{"formula": "trigonal Al₃P₂As(11-20) slab", "sg": "#156", "case": "7.9 Å thick film", "xc": "RPBE+D3", "remark": "doubtful: it includes the strain energy of another functional's geometry", "surface energy per unit area [J m-2]": 1.0}
{"formula": "orthorhombic NbMoSe₄", "sg": "#51", "case": "arsenic replacing selenium (next to 1 Mo and 2 Nb), site fraction 1/16", "xc": "rSCAN", "remark": "doubtful: the cells may differ in a second way, such as a distortion that only some of them made, so their differences needn't come from the stated change", "electronic density of states near the Fermi level (within about 0.4 eV) [states/eV per atom]": 0.471}
{"formula": "MgCdCl₄", "case": "neutral cadmium monovacancy in a sheet, 24-atom supercell", "xc": "vdW-DF2", "conduction band minimum below the vacuum level [eV]": 6.3}
{"formula": "trigonal Cd₂HgZnTe₄", "sg": "#156", "case": "neutral mercury-on-zinc antisite defect, 32-atom supercell, elemental reference states", "xc": "r²SCAN", "E_f [eV]": 0.6}
{"formula": "rhombohedral ZrTaC₂", "sg": "#166", "case": "hafnium replacing zirconium, site fraction 1/7", "xc": "PW91", "electronic density of states near the Fermi level (within about 0.4 eV) [states/eV per atom]": 0.282}
{"formula": "θ-aluminium oxide(100) slab", "sg": "#12", "case": "5.8 Å thick film", "xc": "GGA-PBE", "conduction band minimum below the vacuum level [eV]": 2.8, "measured": "Al2O3 (amorphous): electron affinity 3 eV"}
{"formula": "Al3As2Sb", "sg": "Imm2", "case": "neutral Sb vacancy, 30-atom cell, from the pure elements", "xc": "PET-OMat-S (machine-learned potential)", "E_f [eV]": 2.8}
{"formula": "Pt", "sg": "Fm-3m", "case": "(110) surface, 9.7 Å film", "xc": "r²SCAN", "surface energy per unit area [J m-2]": 2.0, "measured": "Pt (Fm-3m): mean surface energy 2.28 J/m² (solid at melting point)"}
{"formula": "SnGeBi₄Se₈", "case": "two-dimensional (2D) nanosheet", "xc": "GGA-PBEsol", "calculated HOMO-LUMO gap [eV]": 0.000}
{"formula": "trigonal WMoS₃Se", "sg": "#156", "case": "neutral selenium monovacancy, 24-atom supercell", "xc": "PBE+D3(BJ)", "average outward relaxation of the first-neighbor shell around the defect [Å]": -0.064, "displacement d_max of the most displaced host atom [Å]": 0.081}
{"formula": "orthorhombic Fe₂Pt₃PdNi₂", "sg": "#65", "case": "gold replacing platinum (next to 4 Fe, 4 Ni and 4 Pt), doped with 8.33% gold", "xc": "r²SCAN", "electronic density of states near the Fermi level (within about 0.4 eV) [states/eV per atom]": 0.636, "spin polarization near EF [%]": -58.77, "total spin moment ms of the cell [μ_B]": 40.68, "largest local magnetic moment (spin contribution) [μ_B]": 3.501}
{"formula": "monoclinic TlInP₂S₇", "sg": "#5", "case": "germanium replacing phosphorus, site fraction 1/6", "xc": "GGA-PBE", "ΔE_sub [eV]": 0.9}
{"formula": "cubic BaHg", "sg": "#221", "case": "neutral mercury monovacancy, 32-atom supercell", "xc": "r²SCAN", "average outward relaxation of the first-neighbor shell around the defect [Å]": 0.036, "displacement d_max of the most displaced host atom [Å]": 0.036}
{"formula": "SnF2", "sg": "P41212", "case": "(001) surface, 19.3 Å film", "xc": "GGA-PBE", "surface energy per unit area [J m-2]": 0.2}
{"formula": "BaSrCuO3", "sg": "Pmmn", "xc": "GGA-PBE", "remark": "doubtful", "largest local magnetic moment (spin contribution) [μ_B]": 0.120}
{"formula": "Sc5Ta5Ge6", "sg": "Pm", "case": "Bi substituting for Ge (site 3 of 6), 16.7% Bi", "xc": "r²SCAN+SOC", "electronic density of states near the Fermi level (within about 0.4 eV) [states/eV per atom]": 0.623}
{"formula": "triclinic Si₆CN₇", "sg": "#1", "case": "middle dopant–dopant configuration", "xc": "PBEsol0", "remark": "doubtful", "total spin moment ms of the cell [μ_B]": 2}
{"formula": "monoclinic RuNi₇Si₄", "sg": "#12", "xc": "PET-OMat-S (machine-learned potential)", "lowest q = 0 optical phonon frequency ν_opt (minus sign if imaginary) [cm⁻¹]": 86.05}
{"formula": "Sn2GeSi", "sg": "P-4m2", "case": "neutral Ge vacancy, under +0.5% of biaxial strain in the (001) plane, 32-atom cell, from the pure elements", "xc": "PBE+D3", "remark": "doubtful: it includes the strain energy of another functional's geometry", "E_f [eV]": 1.5}
{"formula": "tetragonal Sr₂HfSnO₆(100) slab", "sg": "#87", "case": "11.4 Å thick film", "xc": "SevenNet-l3i5 (machine-learned potential)", "surface energy per unit area [J m-2]": 1.1}
{"formula": "rutile vanadium dioxide", "sg": "#136", "case": "tungsten replacing vanadium, doped with 25% tungsten", "xc": "PBE+U", "electronic density of states near the Fermi level (within about 0.4 eV) [states/eV per atom]": 0.373}
{"formula": "trigonal InGa₃TeSe₃", "sg": "#156", "case": "neutral gallium monovacancy (next to 1 Ga and 3 Se), (0001) biaxial strain ε = -0.75% (indexed on the ordered crystal's axes), 32 atoms per cell", "xc": "PBE+D3(BJ)", "average outward relaxation of the first-neighbor shell around the defect [Å]": -0.643, "displacement d_max of the most displaced host atom [Å]": 2.292}
{"formula": "InGa3Sb2As2", "sg": "Amm2", "xc": "GGA-PBEsol", "remark": "doubtful: it includes the strain energy of another functional's geometry", "mixing energy relative to InGa₃Sb₄ and InGa₃As₄ in the Amm2 structure [meV/atom]": 28.19}
{"formula": "monoclinic Y₂SbNbO₈", "sg": "#5", "xc": "GGA-PBEsol", "a-axis lattice constant [Å]": 6.993, "b-axis lattice constant [Å]": 10.89, "lattice parameter c [Å]": 5.057, "crystallographic density Dx [g/cc]": 5.926, "⟨dNN⟩ [Å]": 1.974, "mean interatomic distance between antimony and its 4 nearest neighbouring atoms [Å]": 1.947}